DFT results

AgInSi2As4 in I-4, temperature: 300, grain: 50 by HSE → κph at 300 K along the most thermally conductive direction, from the BTE at the HSE06 level 8.06 W/m·K, directionally averaged lattice thermal conductivity κL of the isotopically pure crystal at 300 K from the HSE06 phonon BTE 7.62 W/m·K, fractional four-phonon scattering rate Γ4/Γ_tot of heat-carrying phonons at 300 K from the HSE06 Boltzmann transport equation (BTE) 14.7 %, mean free path above which phonons carry half of the heat at 300 K (Boltzmann transport, HSE06) 189.5 nm, lattice contribution to the a-axis thermal conductivity at 300 K (HSE06 + BTE) 8.06 W/m·K, κL along b at 300 K (BTE, HSE06) 8.06 W/m·K
Y2PaRu2 in Immm by r2SCAN with the coupling to phonons → r2SCAN Sommerfeld coefficient 23.12 mJ/(mol K²)